Simulation summary

## AlGa2BP4 [R3m]
TASK results
theoretical bandgap energy: 1.42 eV